Mg₇ZnO₈ (P2/m, no. 10), arsenic replacing oxygen (As_O) (site 4 of 4), sublattice concentration 1/16 by DFT (PBEsol) -> energy of substitution 10.24 eV
Sc3AlN4 (Pm-3m), Si substituting for N (next to 6 Sc), 1 in 16 by MACE-MPA-0 (machine-learned potential) -> energy of substitution 7.18 eV
MgInAl₂Si₂ (Pmn2₁, no. 31), antimony replacing silicon (Sb_Si) (next to 4 Al, 2 In and 3 Mg), sublattice concentration 1/8 by r2SCAN meta-GGA (remark: doubtful: it includes the strain energy of another functional's geometry) -> energy of substitution 0.07 eV
GeSi9 (R3m), As substituting for Si (site 9 of 9), 1 in 36 by DFT-LDA -> energy of substitution 0.31 eV
inverse spinel MgGa₂O₄ (Imma, no. 74), zinc replacing gallium (Zn_Ga) (4-fold site), sublattice concentration 1/16 by DFT (PBE) -> energy of substitution 3.02 eV
Ga₂SbP (P4̄m2, no. 115), tellurium replacing phosphorus (Te_P), sublattice concentration 1/8 by PET-MAD-S 1.6+D3(BJ) (machine-learned potential) -> energy of substitution 0.23 eV
AlB2-type YB₂, scandium replacing yttrium (Sc_Y), sublattice concentration 1/8 by optB86b-vdW (remark: doubtful: it includes the strain energy of another functional's geometry) -> energy of substitution -0.45 eV
Sc₅AlN₆ (C2/m, no. 12), titanium replacing scandium (Ti_Sc) (site 1 of 3), sublattice concentration 1/10 by DFT (PBEsol) -> energy of substitution 0.02 eV
Hf2Zr2N3 (R3m), O substituting for N (next to 6 Hf), 1 in 12 by DFT (PBEsol) -> energy of substitution -1.30 eV
Li₄SrSe₂Br₂ (P4/mmm, no. 123), tellurium replacing selenium (Te_Se), sublattice concentration 1/8 by DFT (PBEsol) -> energy of substitution 0.85 eV
rutile SnO₂ (P4₂/mnm, no. 136), aluminum replacing tin (Al_Sn), sublattice concentration 1/8 by PBEsol+D3(BJ) (remark: doubtful: it includes the strain energy of another functional's geometry) -> energy of substitution -1.42 eV
IrCu₂Al₃ (C2/m, no. 12), zinc replacing aluminum (Zn_Al) (14-fold site), sublattice concentration 1/12 by r2SCAN meta-GGA (remark: doubtful: it includes the strain energy of another functional's geometry) -> energy of substitution 0.34 eV
Al₂PAs (R3m, no. 160), selenium replacing arsenic (Se_As), sublattice concentration 1/13 by DFT (PBEsol) -> energy of substitution 0.03 eV
natisite-type Li₂TiSiO₅, zirconium replacing titanium (Zr_Ti), sublattice concentration 1/4 by MACE-MPA-0 (machine-learned potential) -> energy of substitution -0.26 eV
Co4GeSi3 (R3), Ni substituting for Co (next to 6 Co, 1 Ge and 6 Si), 1 in 16 by DFT (PBE) (remark: doubtful) -> energy of substitution 0.06 eV
ScInN₂ (P3̄m1, no. 164), zinc replacing indium (Zn_In) (site 2 of 2), sublattice concentration 1/9 by DFT (PBE) -> energy of substitution 0.97 eV
zinc-blende GaAs (F-43m), N substituting for As, 1 in 16 by PET-OMat-S+D3(BJ) (machine-learned potential) -> energy of substitution 0.56 eV
AcH₂ (Fm3̄m, no. 225), nitrogen replacing hydrogen (N_H), sublattice concentration 1/32 by r²SCAN+D3(BJ)-ATM -> energy of substitution -1.11 eV
In₂PSb (P3m1, no. 156), tellurium replacing antimony (Te_Sb), (0001)-oriented, in-plane biaxial strain of +0.5%, 1 of 9 sites doped by PET-OMat-S (machine-learned potential) -> energy of substitution -0.53 eV
SnSi₃Ge₄ (P4̄3m, no. 215), aluminum replacing tin (Al_Sn), sublattice concentration 1/4 by DFT (PBE) (remark: doubtful: it includes the strain energy of another functional's geometry) -> energy of substitution -0.06 eV
GeSi₂ (Cm, no. 8), gallium replacing germanium (Ga_Ge) (site 4 of 4), sublattice concentration 1/12 by DFT (PBE) -> energy of substitution 0.46 eV
Na₂MoO₄ (I4₁/amd, no. 141), fluorine replacing oxygen (F_O), sublattice concentration 1/16 by LAK (remark: doubtful: it includes the strain energy of another functional's geometry) -> energy of substitution 0.44 eV
SbI3Cl8 (P-1), Se substituting for Cl (site 2 of 4), 1 in 24 by PBE+D3 (remark: doubtful: it includes the strain energy of another functional's geometry) -> energy of substitution 1.27 eV
TiMo₂ReS₈ (Pmm2, no. 25), selenium replacing sulfur (Se_S) (next to 2 Mo and 1 Ti), sublattice concentration 1/16 by r²SCAN+SOC (remark: doubtful: it includes the strain energy of another functional's geometry) -> energy of substitution 0.37 eV
wurtzite BP, germanium replacing phosphorus (Ge_P), sublattice concentration 1/18 by SCAN (remark: doubtful: it includes the strain energy of another functional's geometry) -> energy of substitution 2.30 eV
tetragonal LaC2 (I4/mmm), Y substituting for La, 1 in 8 by PET-MAD-S 1.6 (machine-learned potential) -> energy of substitution 0.17 eV
FeCo3 (P4/mmm), Ni substituting for Co (next to 12 Co), 1 in 24 by DFT (PBEsol) -> energy of substitution -0.02 eV
PbZnS2 (P63mc), Ag substituting for Pb, 1 in 8 by SevenNet-l3i5 (machine-learned potential) (remark: doubtful: it includes the strain energy of another functional's geometry) -> energy of substitution 0.86 eV
Ir2P (Fm-3m), Sb substituting for P, 1 in 8 by DFT (PBE) -> energy of substitution 2.35 eV
WMo₃S₄Te₄ (P3m1, no. 156), chlorine replacing sulfur (Cl_S) (site 3 of 4), sublattice concentration 1/16 by DFT-LDA (remark: doubtful: it includes the strain energy of another functional's geometry) -> energy of substitution 0.69 eV
Sc₃InN₄ (Pmmm, no. 47), oxygen replacing nitrogen (O_N) (site 3 of 5), sublattice concentration 1/16 by r2SCAN meta-GGA -> energy of substitution -2.73 eV
BN, carbon replacing nitrogen (C_N) in a sheet, sublattice concentration 1/16 by MACE-MPA-0+D3(BJ) (machine-learned potential) -> energy of substitution 4.50 eV